a single Cu adatom on Zr(0001); PBEsol (remark: the same calculation in r2SCAN+rVV10 missed its lab check on barriers); Ea for hopping along the fast-diffusion direction 0.049 eV
wurtzite ZnO (P63mc), F on O's site next to N on O's site, charge 0, Cs symmetry; HSE06 at r²SCAN's lattice; ⟨d(N–Zn)⟩ (defect N, 4 neighbors, 72-site cell, 1 k-point) 1.906 Å; ⟨d(F–Zn)⟩ (defect F, 3 neighbors, 72-site cell, 1 k-point) 2.129 Å
antiperovskite Y3AlC, r2SCAN structure; HSE06 (remark: its Fermi surface is small, so slight doping could change this greatly); vF (Fermi-surface average) 3.38 ×10⁵ m/s
gas-phase reaction AlEt3(py) → AlEt3 + pyridine, py: pyridine; a collision-limit estimate on r²SCAN-D4//PBE0-D3(BJ) (remark: not checked against measurements); log10 of the upper-bound first-order rate constant (s⁻¹) in the high-pressure limit at 200 °C 5.7; log10 of the upper-bound first-order rate constant (s⁻¹) in the high-pressure limit at 300 °C 7.9; log10 of the upper-bound first-order rate constant (s⁻¹) in the high-pressure limit at 400 °C 9.5
one Zr adatom on free-standing graphene with a ring vacancy, i.e. six atoms of one hexagon missing, where it lands; r²SCAN+rVV10; QB(Zr) 2.10 e; Hirshfeld moment on Zr 0.00 μB; total magnetic moment 0 μB; shortest Zr-C distance 2.27 Å
Hf-alloyed SrTiO3 perovskite with 1 Hf on the Ti sublattice per 4 formula units, (001) film at -3% biaxial strain, space group P4, pseudocubic axes a ≤ b, single domain at 0 K and fixed strain; r²SCAN+rVV10 with PBEsol's Born charges and ε∞ (remark: this method missed its lab check; for one orientation of the dopants; the cell is polar, so this may be a frozen ferroelectric's response; omits the quantum motion that keeps real SrTiO3 non-polar); average static dielectric constant 54.1; out-of-plane ε(0) 39.4; static relative permittivity along the a axis 61.4; static dielectric constant along b 61.4; static dielectric constant along c 39.4
a free-standing (101) film of 4 cation layers cut from polar orthorhombic (Pca21) Hf0.5Zr0.5O2, polar axis c, Hf and Zr in alternate planes, with 3 H2O taken up on each face and 1 × (H⁺ taken off on the positive face and H⁺ added on the negative face) per 37 Å² cell; r²SCAN+rVV10 (remark: not checked against measurements); surface stress fxx (x along the 5.04 Å cell edge, tensile > 0) -0.17 N/m; surface stress in the in-plane direction orthogonal to the 5.04 Å edge of the surface cell (positive values tensile) 0.11 N/m; shear surface stress along the 5.04 Å cell edge (absolute value) 0.70 N/m
α-cristobalite SiO2(101) with 4.9 single silanols per nm², band of the rock of CH2 bonded to C and Si (mixed with the antisymmetric Si-O stretch of O bonded to C and Si; the higher in wavenumber of 2 such; one mode per cell) at the reacting site after the step O-H* + Si(nPr)(OMe)3 → O-Si(nPr)(OMe)2* + MeOH, 1.6 nm² cell; PBEsol (remark: not checked against measurements; the product may have lower forms; rough, from few k-points); absolute IR intensity A per cell (E ∥ surface, both directions summed) 170 km/mol
anatase TiO2 (I41/amd), Ga on Ti's site, with the pure elements as reservoirs; rev-vdW-DF2 with HSE06 band edges (remark: not checked against measurements); formation energy with the Fermi level at midgap 5.13 eV; equilibrium charge state for a mid-gap Fermi level -1 e
ZrO2:Be (Pca2₁, 3.12% cation-site substitution, 1.56% of O sites vacant for charge balance), stress-free, one quasi-random Zr31BeO63 cell; r²SCAN+rVV10; effective coordination number of Be 3.0; d_mean(Be), bond length 1.564 Å; effective coordination number of Zr 6.6; d_mean(Zr), bond length 2.141 Å; effective coordination number of O 3.3; d_mean(O), bond length 2.114 Å
MgAg2In (Fm-3m, cubic); r2SCAN (remark: the lattice has imaginary phonons at 295 K in one or more functionals); lattice parameter a 6.692 Å
amorphous InGaO_x (In/Ga = 3/1), O atom (bonded to 2 In and 1 Ga; 2.94 Å from the defect) at interstitial H (charge -1; as H on metal; nearest metals In at 1.8 Å, In at 1.9 Å, Ga at 3.1 Å, In at 3.2 Å and In at 3.4 Å); r2SCAN (remark: such values missed their lab check; a learned potential made the glass; usually not the lowest form at this charge; includes a lasting rearrangement of the glass); nuclear quadrupole coupling constant C_Q of ¹⁷O 4.60 MHz; quadrupolar asymmetry parameter ηQ 0.81